According to r2SCAN, CaNbGe (P4/nmm) has an interband part of Im ε(ω) at a photon energy of 0.5 eV of 14, an interband part of Im ε(ω) at a photon energy of 0.75 eV of 9.1, an interband part of Im ε(ω) at a photon energy of 1 eV of 3.2, an interband part of Im ε(ω) at a photon energy of 1.25 eV of 12, an interband part of Im ε(ω) at a photon energy of 1.5 eV of 15 and an interband part of Im ε(ω) at a photon energy of 2 eV of 18.

According to r2SCAN, trigonal CaMg3Zn8 (P3m1) has an optical dielectric constant (real part, 633 nm) of -22 and an ε2 at 633 nm of 30.

According to r2SCAN, tetragonal ScZrAuIn (P4mm) has an electronic density of states N(EF) with SO coupling of 0.74 per eV per atom.

At the r2SCAN level, monoclinic Ca2PdAlO6 (P21/c) shows a bulk modulus B0 of 179 GPa.

At the r2SCAN level, tetragonal Ti2VFe5B2 (P4/mbm) shows a (ρλ)_max (worst transport axis) of 43.4 ×10⁻¹⁶ Ω m² and a charge-current spin polarization Pj of -19 %.

According to r2SCAN + spin-orbit coupling, monoclinic RbZnIBr2 (P21/m) has a SOC-induced valence-band spin splitting of 0.00 meV, a spin-splitting parameter α of the valence band of 0.00 eV Å, a conduction-electron spin splitting of 0.00 meV and a spin-splitting strength α in the conduction band of 0.00 eV Å.

According to r2SCAN, tetragonal La2Pd4CuGe3 (P-4m2) has an absorption cross section per particle volume (C_abs/V) for a small sphere immersed in water, 400 to 700 nm of 23 μm²/μm³ and an absorption cross section per particle volume (C_abs/V) for a small sphere immersed in water, 700 to 1350 nm of 7.5 μm²/μm³.

At the r2SCAN level, tetragonal Pt7InP2 (I4/mmm) shows a bare conduction-electron plasma energy Ep of 4.22 eV, a lowest principal unscreened plasma frequency of 4.12 eV, a lowest plasmon energy of 19.86 eV, a negative of the ratio of the real to the imaginary part of the permittivity at 633 nm of 0.04, a solar-weighted absorptance of an optically thick sample of 41 % and a daylight transmittance of a 10 nm film of 21 %.

According to r2SCAN, orthorhombic TiP4O12 (Pbcn) has an effective mass of electrons of 18.00 m0.

According to r2SCAN+rVV10, trigonal HgInUCl6 (P-31c) has a computed min. direct gap of 0.85 eV and a computed band gap including spin-orbit coupling of 0.67 eV.

At the r2SCAN level, BaSr2UO6 (Pc) shows a Ba 5p orbital occupancy per atom of 5.9, a DOS-weighted average of E − E_VBM over occupied Ba 5p states of -10.51 eV, a U 6d orbital occupancy per atom of 1.8, a DOS-weighted average of E − E_VBM over occupied U 6d states of -2.68 eV, a U 5f orbital occupancy per atom of 2.5 and a DOS-weighted average of E − E_VBM over occupied U 5f states of -1.49 eV.

At the r2SCAN level, orthorhombic Sc4MgCu3 (Pmmm) shows a CIELAB lightness L* of 73, a CIELAB red-green coordinate a* of 2, a CIELAB b* of 5 and a C*ab of 5.

According to r2SCAN+rVV10, tetragonal Ag2AuSiTe4 (I-42m) has a dNN(Si–Te) of 2.54 Å, a dNN(Au–Te) of 2.72 Å and a dNN(Ag–Te) of 2.73 Å.

At the r2SCAN level, orthorhombic MoNi2Rh (Pmmn) shows a DOS(EF) of 0.91 per eV per atom.

According to HSE06, rhombohedral Li4TbHo3Te8 (R-3m) (remark: 4f levels left out) has a computed band gap of 1.55 eV.

According to r2SCAN, rhombohedral Cs2AgGa3F12 (R-3m) has a me* (∥ ab) of 0.53 m0 and a me* along c of 0.54 m0.

According to r2SCAN+U, rhombohedral ZnFe2O4 (R3m) has an average atomic basin volume of zinc from Bader analysis of 9.5 Å^3, an average atomic basin volume of iron from Bader analysis of 8.0 Å^3 and an average atomic basin volume of oxygen from Bader analysis of 12.3 Å^3.

According to r2SCAN, tetragonal Ag2IrF6 (P42/mnm) has a mean Ir spin magnetic moment including the spin polarization it induces of 1 μB.

At the r2SCAN level, rhombohedral BaIr3Si7 (R-3c) shows a formation enthalpy of -0.49 eV atom⁻¹.

At the r2SCAN level, hexagonal Mg14HfBi (P-6m2) shows an interstitial electron count per f.u. of 0.23.

According to r2SCAN, monoclinic Ga3Sn4 (C2/m) has an average volume per atom of 24.1 Å³/atom.

At the r2SCAN+rVV10 level, rhombohedral RbTcCl6 (R-3m) shows a (ρλ)_max (worst transport axis) of 160 ×10⁻¹⁶ Ω m² and a charge-current spin polarization Pj of 100 %.

At the r2SCAN level, cubic Ir7Pt (Fm-3m) shows a nearest-neighbour spacing d(Ir–Ir) of 2.73 Å and a dNN(Ir–Pt) of 2.73 Å.

At the r2SCAN level, Pu3Ga4Al7 (C2/m) shows an abs(m_spin) on Pu (SOC) of 4.86 μB.